Calculated properties

monoclinic Au2ThRb2Te4 (C2/m) was studied in r2SCAN50, where its calculated smallest direct gap equals 3.362 eV.

Within GW (G₀W₀@PBE), rhombohedral Ga4CdP4Se (R3m) (+0.5% uniaxial strain along [0001]) is found to have a calculated smallest direct gap of 2.045 eV.

trigonal Ga3AlSe4F4 (P3m1) was studied in HSE06+D3(BJ), where its calculated smallest direct gap equals 3.838 eV, its shear modulus (Hill average) equals 19.06 GPa, its Young's modulus (Hill average) equals 48.09 GPa, its elastic constant C11 equals 91.36 GPa, its elastic constant C12 equals 28.97 GPa and its elastic constant C13 equals 15.49 GPa.

trigonal Ca2SrF6 (P-31m) was studied in HISS, where its calculated smallest direct gap equals 9.978 eV.

trigonal Hg2MgSTe2 (P3m1) was studied in HSE06 hybrid DFT, where its calculated smallest direct gap equals 0.595 eV and its hole mass (harmonic mean over directions) equals 0.148 m_e.

cubic PtTiSi (F-43m) (+3% biaxial strain in the (110) plane) was studied in DD-RSH-CAM, where its calculated smallest direct gap equals 2.011 eV.

monoclinic Au2K3CsP2 (Pm) was studied in TASK, where its calculated smallest direct gap equals 1.689 eV.

Li7TaO6 (R3) (+2.4% uniaxial strain along [0001], other dimensions held) was studied in QSGW, where its calculated smallest direct gap equals 8.342 eV.